First-principles data

Q: What does HSE06 give for substitutional platinum on the aluminum site in aluminum antimonide (AlSb)?
A: The d<sub>NN</sub>(Pt–Sb) at q = -3 is 2.56 Å and the displacement of Pt from the lattice site in charge state -3 is 0.02 Å.